Calculations on hexagonal TiPbB in P6_3/mmc (no spin) with r2SCAN meta-GGA yield a mass density of 8.52 g/cm^3, a cohesive energy Ec of 5.03 eV/atom and a density of states at the Fermi level of 0.60 per eV per atom.
With r2SCAN+rVV10, we obtain for rhombohedral KMg2Cd2P3 in R-3m a mass density of 3.57 g/cm^3, an E_hull (compound itself excluded from the hull) of 38 meV atom⁻¹ and a cohesive energy Ec of 2.76 eV/atom.
Calculations on LuHf2TaO8 in C2 with r2SCAN meta-GGA yield a mass density of 10.05 g/cm^3 and a cohesive energy Ec of 7.60 eV/atom.
Calculations on orthorhombic KIO in Cmcm with r2SCAN+rVV10 yield a mass density of 4.19 g/cm^3, an E_hull (compound itself excluded from the hull) of 256 meV atom⁻¹ and a cohesive energy Ec of 2.82 eV/atom.
With r2SCAN+rVV10, we obtain for cubic Cs2NaBi in Fm-3m a mass density of 4.32 g/cm^3, an E_hull (compound itself excluded from the hull) of 252 meV atom⁻¹, a cohesive energy Ec of 1.59 eV/atom and a density of states at the Fermi level of 0.08 per eV per atom.
Calculations on monoclinic MnHfF8 in C2/c with r2SCAN+rVV10 yield a mass density of 5.46 g/cm^3, an E_hull (compound itself excluded from the hull) of 41 meV atom⁻¹ and a cohesive energy Ec of 5.04 eV/atom.
With r2SCAN meta-GGA, we obtain for BaSi2O5 in Pnma a mass density of 3.76 g/cm^3, an E_hull (compound itself excluded from the hull) of -8 meV atom⁻¹ and a cohesive energy Ec of 6.37 eV/atom. When it is measured, the density is 3.73 g/cm³.
With rev-vdW-DF2, we obtain for triclinic C4H2S4 in P1 a mass density of 1.92 g/cm^3 and an E_hull (compound itself excluded from the hull) of 260 meV atom⁻¹.
With DFT (PBEsol), we obtain for beta-disilver telluride in P2_1/c a mass density of 8.31 g/cm^3 and a density of states at the Fermi level of 0.02 per eV per atom. Experimentally, it has a density of 8.405 g/cm³ (III, hessite, monoclinic, 298 K, natural mineral).
Calculations on V11Pt5 in P-4m2 with DFT (PBE) yield a mass density of 11.33 g/cm^3, an E_hull (compound itself excluded from the hull) of 28 meV atom⁻¹, a cohesive energy Ec of 5.87 eV/atom and a density of states at the Fermi level of 1.19 per eV per atom.
Calculations on Rb5I3BrCl in Imm2 with r2SCAN+rVV10 yield a mass density of 3.47 g/cm^3, an E_hull (compound itself excluded from the hull) of 16 meV atom⁻¹ and a cohesive energy Ec of 2.99 eV/atom.
Calculations on hexagonal DyBS3 in P6_3/m with r2SCAN meta-GGA yield a mass density of 3.98 g/cm^3 and an E_hull (compound itself excluded from the hull) of 126 meV atom⁻¹.
Calculations on rhombohedral Mn3Fe2O4F4 in R3m with r2SCAN+U yield a mass density of 4.20 g/cm^3 and an E_hull (compound itself excluded from the hull) of 98 meV atom⁻¹.
With r2SCAN meta-GGA, we obtain for rhombohedral CsAu3Sb2 in R-3m a mass density of 6.59 g/cm^3 and a cohesive energy Ec of 2.91 eV/atom.
With r2SCAN+U, we obtain for orthorhombic KCr2F6 in F222 a mass density of 2.77 g/cm^3 and an E_hull (compound itself excluded from the hull) of 76 meV atom⁻¹.
With r2SCAN+rVV10, we obtain for tetragonal Li2MgCdBi2 in P-4m2 a mass density of 6.05 g/cm^3, an E_hull (compound itself excluded from the hull) of 5 meV atom⁻¹ and a cohesive energy Ec of 2.33 eV/atom.